- monoclinic GeSiSe3 (C2/m, no. 12): optB86b-vdW, from the elastic constants longitudinal elastic wave velocity of the polycrystalline aggregate 3.24 km/s, v_t (polycrystal) 1.89 km/s, Θ_D (elastic) 203 K
- tetragonal Ti4WBi2 (I4/mcm, no. 140): r2SCAN, from the elastic constants longitudinal elastic wave velocity of the polycrystalline aggregate 3.95 km/s, v_t (polycrystal) 2.29 km/s, Θ_D (elastic) 273 K
- cubic ordered Ge0.125Si0.875 (P-43m, no. 215): r2SCAN, from the elastic constants longitudinal elastic wave velocity of the polycrystalline aggregate 8.20 km/s, v_t (polycrystal) 4.96 km/s, Θ_D (elastic) 595 K